First-principles data

Task: estimate the r2SCAN result for the substitutional Al-Si pair (both on Cu sites) in cubic copper (Fm-3m) (separated by 4.40 Å, their lattice sites by 4.37 Å, 2 host atoms adjacent to both, 108-site supercell) (remark: this method missed its lab check on indium's pairs in Cu and Ag; may not be converged with the k-mesh).
Answer: Eb (positive if bound) -0.002 eV